Simulation summary

Formula	Space group	Method	Enthalpy of formation [eV per atom]
Fe2Si3	P-4c2	r2SCAN meta-GGA	-0.17